| Compound | System | Method | Remark | Result |
|---|---|---|---|---|
| pristine tungsten (100) surface | one impact of a neutral 8 eV He atom, projectile launched perpendicular to the surface, aimed to miss top-layer tungsten by 0.70 Å and tungsten 1.5 Å deep by 1.64 Å, 0 K substrate, depths taken from the highest host atom, negative above it | r²SCAN molecular dynamics | one trajectory, not a mean | kinetic energy of the slab (at 88.6 fs) 0.14 eV |
| pristine platinum (111) surface | one impact of a neutral 6.8 eV Xe atom, incidence angle 30° from the surface normal, impact parameters 1.38 and 1.12 Å to two top-layer Pt atoms, slab at 0 K, depth measured from the topmost host atom, positive inward | r²SCAN molecular dynamics | one trajectory, not a mean | kinetic energy of the slab (at 123.2 fs) 1.92 eV; kinetic energy of the slab (at 153.2 fs) 1.47 eV; kinetic energy of the slab (at 212.2 fs) 1.13 eV; kinetic energy of the slab (at 241.1 fs) 1.22 eV; kinetic energy of the slab (at 270.2 fs) 1.26 eV; kinetic energy of the slab (at 328.8 fs) 1.77 eV |
| initially clean buckled-dimer Si(100)-p(2×2) with 10.2 Cl atoms added per nm² | one impact of a neutral 25 eV Ar atom, incident along the normal, aimed at a point 0.1 Å from the middle of the widest gap between the top atoms, on a line that passes 0.29 Å from Cl 1.1 Å below the top and 0.60 Å from Si 3.0 Å below the top, slab at 0 K, depths below the host's highest atom, negative above it | r²SCAN molecular dynamics | one trajectory, not a mean | kinetic energy of the slab (at 1.2 fs) 0.00 eV; kinetic energy of the slab (at 7.1 fs) 0.00 eV; kinetic energy of the slab (at 13.1 fs) 0.02 eV; kinetic energy of the slab (at 19.4 fs) 0.71 eV; kinetic energy of the slab (at 24.2 fs) 4.87 eV; kinetic energy of the slab (at 34.3 fs) 17.77 eV |